First-principles data

[ωB97X-D3(BJ)] product complex of the gas-phase reaction Hf(MeCp)2(CH3)2 + Si(NH2)4 → Hf(MeCp)(CH3)2(NH2) + Si(NH2)3(cyclo[C(CH3)CHCHCHCH]), singlet; second reactant: a molecular model of an amino group; surface modeled: silicon nitride: r_Si–C (bond formed during the reaction) = 2.01 Å, Mayer bond order for the silicon–carbon bond established in the course of the reaction = 0.80
[ωB97X-D3(BJ)] intermediate species in the vapor-phase reaction between Pt(CH3)2(CO)2 and Si2H6 that yields Pt(SiH3)(CH3)(CO)2 and SiH3CH3, singlet, Pt–C not yet broken, Pt–Si already formed, no other reacting bond present: r_Si–C (bond formed during the reaction) = 2.99 Å, Mayer bond order for the silicon–carbon bond established in the course of the reaction = 0.10
[B3LYP-D4/C-PCM] first transition state in the aqueous oxidation of the Si-C bond of Si(OH)2F-CH2SiH3 (a cluster model of SiC or SiCO) by H2SO5, 3 further explicit waters, etchant at 1 mol/L, its parts already together, multistep oxidation; at this point: Si-O forms and H transfer: r(Si–C_leaving) = 1.857 Å, magnitude of the imaginary frequency ν‡ = 415 cm-1, interatomic distance r(Si-O) for the developing bond = 2.026 Å, ∠(forming bond, bond to LG) = 85 degrees
[B3LYP-D4/C-PCM] the second transition state in the aqueous oxidation of the Si-C bond of Si(OH)F2-CH3 (a cluster model of a low-k organosilicate) by H2O2 with F⁻, 3 further explicit waters, etchant at 1 mol/L, its parts already together, multistep oxidation; at this point: C-O forms, Si-C breaks, O-O breaks and H transfer: r(Si–C_leaving) = 2.021 Å, magnitude of the imaginary frequency ν‡ = 632 cm-1
[B3LYP-D4/C-PCM] second transition state in the aqueous cleavage of the Si-C bond of SiF3-CH2SiH3 (a cluster model of SiC or SiCO) by H3PO4, 3 further explicit waters, etchant at 1 mol/L, associative path; at this point: Si-C breaks and H transfer: r(Si–C_leaving) = 2.038 Å, magnitude of the imaginary frequency ν‡ = 1223 cm-1
[ωB97X-D3(BJ)] transition state of the gas-phase ligand exchange SiH2(CH3)(N(CH3)2) + SiH4 → SiH3N(CH3)2 + SiH3CH3, singlet reaction channel: Si···C separation in the nascent bond = 2.15 Å, Mayer bond index for the forming Si-C bond = 0.57
[B3LYP-D4/C-PCM] the third transition state in the aqueous cleavage of the Si-C bond of SiF3-CH2CH2SiH3 (a cluster model of SiC or SiCO) by HF2⁻, 3 further explicit waters, etchant at 1 mol/L, associative path; at this point: Si-C breaks and H transfer: r(Si–C_leaving) = 2.211 Å, magnitude of the imaginary frequency ν‡ = 1262 cm-1
[B3LYP-D4/C-PCM] second transition state in the aqueous cleavage of the Si-C bond of SiH-CH2 at a corner of the cage Si4(CH2)6, whose other corners bear H (a cluster model of SiC) by F⁻, 3 further explicit waters, etchant at 1 mol/L, associative path; at this point: Si-C breaks and 2 H transfers: r(Si–C_leaving) = 2.946 Å, magnitude of the imaginary frequency ν‡ = 284 cm-1